{"formula": "cubic Cu (copper)", "sg": "Fm-3m, no. 225", "case": "pair of boron and nitrogen interstitials, 108-atom host supercell", "xc": "RPBE on rescaled r2SCAN geometries", "remark": "not checked against measurements; the lone B has another site of nearly the same energy; only an order of magnitude, with no vibrational entropy", "base-10 logarithm of the mass-action constant for pair formation at 100 °C (dilute solution, concentrations per host atom)": 8.3, "base-10 logarithm of the mass-action constant for pair formation at 400 °C (dilute solution, concentrations per host atom)": 5.0}
{"formula": "cubic Al (aluminum)", "sg": "Fm-3m, no. 225", "case": "pair of substitutional silicon (replacing aluminum) and interstitial nitrogen atoms, 108-atom host supercell", "xc": "DFT (r2SCAN)", "remark": "not checked against measurements; only an order of magnitude, with no vibrational entropy", "base-10 logarithm of the mass-action constant for pair formation at 100 °C (dilute solution, concentrations per host atom)": 2.0, "base-10 logarithm of the mass-action constant for pair formation at 400 °C (dilute solution, concentrations per host atom)": 1.6}
{"formula": "cubic Ir (iridium)", "sg": "Fm-3m, no. 225", "case": "pair of substitutional titanium (replacing iridium) and interstitial nitrogen atoms, 108-atom host supercell", "xc": "RPBE on rescaled r2SCAN geometries", "remark": "not checked against measurements; only an order of magnitude, with no vibrational entropy", "base-10 logarithm of the mass-action constant for pair formation at 100 °C (dilute solution, concentrations per host atom)": 4.9, "base-10 logarithm of the mass-action constant for pair formation at 400 °C (dilute solution, concentrations per host atom)": 3.0}
{"formula": "hexagonal Ru (ruthenium)", "sg": "P6_3/mmc, no. 194", "case": "pair of substitutional aluminum (replacing ruthenium) and interstitial hydrogen atoms, 96-atom host supercell", "xc": "PBEsol on rescaled r2SCAN geometries", "remark": "not checked against measurements; only an order of magnitude, with no vibrational entropy", "base-10 logarithm of the mass-action constant for pair formation at 100 °C (dilute solution, concentrations per host atom)": 1.7, "base-10 logarithm of the mass-action constant for pair formation at 400 °C (dilute solution, concentrations per host atom)": 1.4}